Simulation summary

Calculations on Si on C's site next to Ti on Si's site in 4H-SiC (P63mc) (4H polytype, charge -1, spin 1/2, on the quasi-cubic site of C and the quasi-cubic site of Si, about Cs symmetry, nucleus: Si with 4 C at 1.83 to 1.90 Å, 3.23 Å from the atom with the most spin, mean of 2 alike) with r2SCAN on HSE06 geometries (remark: a mean over unlike nuclei or directions) yield a net spin on the atom (in its Voronoi cell) of 0.008 electrons.
With r2SCAN on HSE06 geometries, we obtain for a nearest-neighbor Ti_Hf–V_O pair in ferroelectric orthorhombic HfO2 (charge -2, spin 1, on the O site with 4 Hf at a mean 2.18 Å, about C1 symmetry, nucleus: Hf with 7 O at 2.05 to 2.23 Å, 3.5 Å from the atom with the most spin) (remark: the electron may be partly the host's own) a net spin on the atom (in its Voronoi cell) of 0.005 electrons.